Simulation summary

F_S in Cu2CdGeTeS3 (space group Cm) (under growth conditions most conducive to the defect, on the 2a site at (0.88, 0, 0.73)) was studied in r2SCAN with HSE06 band edges, where its formation energy with the Fermi level at midgap equals 1.12 eV.
Within r2SCAN meta-GGA, a (01-11)-oriented CsK2Sc(PO4)2 surface (space group P-3m1) (outermost layer half a layer of CsO2, subsurface K) is found to have a displacement of surface cesium atoms away from the middle of the slab of -0.11 Å.
A dilute solid solution of aluminum in Li15Pd4 (space group I-43d) was studied in r2SCAN meta-GGA (remark: it replaces Li; with a chemical potential of -0.05 eV for the replaced atom), where its solution energy referenced to the solute's elemental chemical potential equals -0.81 eV.
Within HSE06 hybrid DFT, In_i in wurtzite InSb (remark: further charges may be stable) is found to have a charge-state transition level (+1/0) referenced to the VBM of 0.37 eV and a charge-state transition level (+1/0) under the CBM of 0.00 eV.
Within HSE06 hybrid DFT, a (001)-oriented Sr2PdO3 surface (space group Immm) (outermost layer O, subsurface Sr, from the bulk band edges) is found to have an EA of 1.8 eV.
Within r2SCAN+rVV10, a (10-11)-oriented Zn2GaCr3Te8 surface (space group R-3m) (outermost layer half a layer of Cr, subsurface Zn) is found to have a work function of 4.8 eV.
The (110) surface of Heusler Ni2MnSn (space group Fm-3m) (ending in Ni2MnSn over Ni2MnSn) was studied in r2SCAN meta-GGA, where its mean tensile surface stress (τ11 + τ22)/2 equals 2.8 N/m.
V_Cd in CdAlAsSe (space group R3m) was studied in r2SCAN+rVV10 with HSE06 band edges (remark: further charges may be stable), where its ZPL (e⁻ capture at q = -1) equals 0.78 eV, its relaxation energy for electron capture in charge state -1 equals 0.52 eV, its average phonon energy ⟨ħω⟩ for electron trapping at a defect of charge -1 equals 27 meV, its lower bound on the Huang–Rhys factor S for electron capture in charge state -1 equals 19.0 and its classical barrier for electron capture by multiphonon emission at a center of charge -1 equals 0.03 eV.
Within r2SCAN meta-GGA, neutral V_Se in LaCrSe3 (space group Pnma) (Se-rich growth conditions, 4c site at fractional coordinates (0.49, 0.25, 0.11)) is found to have an E_form of 2.6 eV.
Within r2SCAN with HSE06 band edges, K2Ca6Si4O15 (space group P2/c) (remark: only lower bounds) is found to have a p-type pinning energy E_pin(p) − E_VBM of 1.66 eV and an EC − EF at the n-type dopability limit of 2.05 eV.
Within r2SCAN+rVV10, a (001)-oriented Na2Ir(OH)6 surface (space group P-1) (outermost layer OH, subsurface Na) is found to have a depth of empty surface states below the conduction band minimum of 0.36 eV and a mean tensile surface stress (τ11 + τ22)/2 of -0.2 N/m.
Within r2SCAN+rVV10 with HSE06 band edges, Ce on In's site in In7AlAs8 (space group F-43m) (site 4a at 0 0 0) is found to have a number of singly occupied orbitals in the +1 charge state of 0.00 and a number of singly occupied orbitals in the 0 charge state of 1.